| Formula | Space group | System | Method | Calculated band gap [eV] |
|---|---|---|---|---|
| Al₂In₄As₃Sb₃ | Cm | at the lattice parameters of In₄Al₂P₃Sb₃ | SCAN | 0.15 |